Ba3Mg2As4 (C2/m) by DFT-r2SCAN => volume 30 Å³ per atom